First-principles data

With DFT (PBEsol), we obtain for the Li-Sr-Mg compound LiSr4Mg (No. 97) (under biaxial strain of +3% in the (100) plane) an atomic volume of 43.6 Å³ per atom.